Q: What does HSE06 give for FeF3 (P6/mmm)?
A: The sizes of the largest moments within atomic spheres (Fe) is 4.13 μB and the sizes of the largest moments within atomic spheres (F) is 0.16 μB.
When it is measured, the ordered moment is 4.07 μB (hexagonal tungsten bronze, for Fe, neutron diffraction).